First-principles data

[rMS-RPBEl] AsGeSbSr2 (100) surface in P-1, thickness t = 13.5 Å: ionization energy = 3.41 eV
[PBEsol] WAgCu in I4mm: elastic Debye temperature = 305.6 K
[r2SCAN] H8KN3 in C2221, neutral potassium-site vacancy, 48-site supercell: net spin moment of the cell = 1 μB, largest spin moment on one atom = 0.096 μB
[PBEsol] In2GaAlP4 in Pm, Ge substituting for P (site 3 of 8), 1 in 16 (remark: doubtful): net spin moment of the cell = 0.341 μB, largest spin moment on one atom = 0.068 μB
[BEEF-vdW] A15 PdTi3, niobium at the titanium position, 1 of 24 replaced: density of states within about 0.4 eV of the Fermi level = 1.326 states/eV per atom
[PBEsol] Cu2Pt9Ti in P4/mmm, neutral platinum-site vacancy (site 3 of 4), 48-site supercell: density of states within about 0.4 eV of the Fermi level = 0.878 states/eV per atom
[HSE06] CaO3Sn in R-3, copper at the calcium position, 1 of 8 replaced (remark: doubtful: it includes the strain energy of another functional's geometry): substitution energy = 6.10 eV
[r2SCAN] PdRh4Ti5 (110) surface in P4/mmm, thickness t = 8.2 Å: work function = 4.20 eV
[r2SCAN] PS2Sc4Si (100) surface in I-4m2, thickness t = 13.1 Å: density of states within about 0.2 eV of the Fermi level = 0.229 states/eV per atom
[PBEsol] C2Ta2V, (11-20)-oriented slab, slab thickness of about 9 Å, indexed in the ordered cell, Ta atoms nearest the surface replaced with Ti: mean distance to the nearest neighbour = 2.038 Å, height between the outermost atoms = 7.603 Å, distance from a replaced site to the nearest atom of the rest of the film = 1.979 Å
[optB88-vdW] Ge2NY4 (001) surface in I4/mmm, thickness t = 7.5 Å: density of states within about 0.2 eV of the Fermi level = 0.748 states/eV per atom
[HISS] Y6SbP2Se3 in P-1: density of states within about 0.4 eV of the Fermi level = 0.262 states/eV per atom
[r2SCAN] AsGa8P3Sb4 in C2/m: volume = 20.4 Å³/atom
[PBEsol] NiSb4SnTi10 in C2, neutral titanium-on-antimony antisite defect, 32-site supercell: density of states within about 0.4 eV of the Fermi level = 1.095 states/eV per atom
[HSE06] AsPdY (11-20) surface in P63mc, thickness t = 6.4 Å (remark: doubtful: this k-mesh is coarse for a metal): ionization energy = 4.37 eV
[r2SCAN] Sc3GeTe2 in C2/c, Sb substituting for Ge, 1 in 6: density of states within about 0.4 eV of the Fermi level = 0.434 states/eV per atom